r2SCAN predicts that La₄Mg₇Y₇Zn₂ (P4mm) has a density of 4.35 g/cm³ and a cohesive energy of 3.12 eV/atom.